DFT results

[r2SCAN on HSE06 geometries] m-HfO2, Ta in an interstitial position (Ta_{i}), charge +2, spin 1/2, about C1 symmetry, nucleus: Hf with 7 O at 2.05 to 2.25 Å, 3.83 Å from the atom with the most spin (remark: hardly checked against measurements for such a metal; the isotropic part lacks core polarization): isotropic component of the ¹⁷⁷Hf hyperfine tensor = 7.48 MHz, ¹⁷⁷Hf anisotropic hyperfine parameter b (A∥ = a + 2b) = 0.41 MHz